{"formula": "Sr3AlGaAs4", "sg": "C2, monoclinic", "xc": "DFT-r2SCAN", "electron effective mass [m0]": 0.40}
{"formula": "CsSrCaO6I", "sg": "R3", "xc": "DFT-r2SCAN", "remark": "doubtful: two programs disagree under PBEsol", "electron effective mass [m0]": 0.66}
{"formula": "HfZrS3Se", "sg": "C2/m, monoclinic", "case": "2D form, 5-layer slab", "xc": "DFT (LDA)", "electron effective mass [m0]": 0.36}
{"formula": "Sr4PSbI2", "sg": "P2/m", "xc": "DFT-PBEsol", "remark": "doubtful", "electron effective mass [m0]": 0.37}
{"formula": "Sr3CaAu2P2", "sg": "Cm, monoclinic", "xc": "DFT-r2SCAN", "remark": "doubtful", "electron effective mass [m0]": 0.43}
{"formula": "Be2Zn2Te3S", "sg": "Cm, monoclinic", "xc": "BEEF-vdW", "electron effective mass [m0]": 0.35}
{"formula": "ZrGeO4", "sg": "P4/nbm", "xc": "DFT-PBEsol", "electron effective mass [m0]": 1.00}
{"formula": "NaTaBr6", "sg": "C2/m, monoclinic", "case": "2D form, 1 layer thick", "xc": "SG4", "remark": "doubtful", "electron effective mass [m0]": 1.67}
{"formula": "CdHgTe2", "sg": "P21/c", "case": "sheet, 3 layers", "xc": "rVV10", "electron effective mass [m0]": 0.14}
{"formula": "CsBiSTe", "sg": "R3m, rhombohedral", "xc": "r²SCAN+D4", "electron effective mass [m0]": 0.19}
{"formula": "Hg8S6TeSe", "sg": "Cm", "xc": "HISS", "electron effective mass [m0]": 0.06}
{"formula": "Mg2GaAl2InO8", "sg": "Cm, monoclinic", "xc": "DFT-PBEsol", "electron effective mass [m0]": 0.29}
{"formula": "Bi2O2BrI", "sg": "P4mm, tetragonal", "case": "2D form, 2-layer slab", "xc": "PBEsol+D3(BJ)", "electron effective mass [m0]": 0.22}
{"formula": "Ca2In2S5", "sg": "P-3m1, trigonal", "xc": "HSE06+D3", "electron effective mass [m0]": 0.24}
{"formula": "AgHg2AlS4", "sg": "I-42m", "xc": "vdW-DF3-opt1", "electron effective mass [m0]": 0.08}
{"formula": "Ba2PbSrO4", "sg": "Cmmm, orthorhombic", "xc": "MN12-SX", "electron effective mass [m0]": 0.60}
{"formula": "InSiO3", "sg": "P-31m, trigonal", "xc": "DFT-r2SCAN", "electron effective mass [m0]": 0.37}
{"formula": "SnPt3S8", "sg": "P2/m, monoclinic", "xc": "DFT (LDA)", "electron effective mass [m0]": 0.47}
{"formula": "CsKS", "sg": "P4/nmm", "xc": "DFT-r2SCAN", "electron effective mass [m0]": 0.32}
{"formula": "Li2TlI2Cl", "sg": "I-42m", "xc": "HISS", "electron effective mass [m0]": 0.47}
{"formula": "K4InBrCl4", "sg": "Cm, monoclinic", "xc": "DFT-PBEsol", "remark": "doubtful", "electron effective mass [m0]": 0.62}
{"formula": "Ti3Pd4Sb4", "sg": "I-42m, tetragonal", "xc": "DFT-PBEsol", "electron effective mass [m0]": 0.81}
{"formula": "Cs2KRbTe4Se2", "sg": "Cm, monoclinic", "xc": "optPBE-vdW", "electron effective mass [m0]": 0.45}
{"formula": "Cs6BiSbTe6", "sg": "R3m, rhombohedral", "xc": "DFT-r2SCAN", "electron effective mass [m0]": 0.51}
{"formula": "indium(III) sulfide", "sg": "Cm, monoclinic", "case": "2D form, 2-layer slab", "xc": "mTASK", "remark": "doubtful", "electron effective mass [m0]": 0.40}
{"formula": "HfSeH2", "sg": "R-3m", "xc": "r²SCAN+D3(BJ)", "electron effective mass [m0]": 0.50}
{"formula": "NaAg2Cl3", "sg": "I4/mmm, tetragonal", "xc": "DFT-r2SCAN", "electron effective mass [m0]": 0.33}
{"formula": "Tl2SeBr6", "sg": "I4/m", "xc": "GAM", "electron effective mass [m0]": 0.50}
{"formula": "AgZn2GaSe4", "sg": "Fmm2, orthorhombic", "xc": "optPBE-vdW", "electron effective mass [m0]": 0.06}
{"formula": "Sr2SnI6", "sg": "C2/m, monoclinic", "case": "2D form, 1 layer thick", "xc": "HLE17", "electron effective mass [m0]": 0.69}
{"formula": "Cu2CrS4", "sg": "I-42m, tetragonal", "xc": "rVV10", "remark": "doubtful: the gap is so narrow that the bands may be inverted", "electron effective mass [m0]": 1.55}
{"formula": "Li2MgZrSe4", "sg": "P2/m, monoclinic", "xc": "AM05", "electron effective mass [m0]": 0.33}